HSi2O3Br (space group P1, no. 1) (compare: mixture) was studied in BEEF-vdW against the same mixture, where its E(compound) − E(competing-phase mixture) in BEEF-vdW equals 25 meV per atom. CeMgF6 (space group Fm-3m, no. 225) (compare: mixture) was studied in BEEF-vdW against the same mixture, where its E(compound) − E(competing-phase mixture) in BEEF-vdW equals -16 meV per atom. Ru2ZrIn (space group Fm-3m, no. 225) (compare: mixture) was studied in BEEF-vdW against the same mixture, where its E(compound) − E(competing-phase mixture) in BEEF-vdW equals 26 meV per atom. Ti4RuB2As (space group I4/mcm, no. 140) (compare: mixture) was studied in BEEF-vdW against the same mixture, where its E(compound) − E(competing-phase mixture) in BEEF-vdW equals 53 meV per atom. TlAgF6 (space group P-1, no. 2) (compare: mixture) was studied in BEEF-vdW against the same mixture (remark: relaxed again to a volume 13% larger than its try's), where its E(compound) − E(competing-phase mixture) in BEEF-vdW equals -9 meV per atom. Nb3N5 (space group Cmcm, no. 63) (compare: mixture) was studied in BEEF-vdW against the same mixture, where its E(compound) − E(competing-phase mixture) in BEEF-vdW equals 61 meV per atom.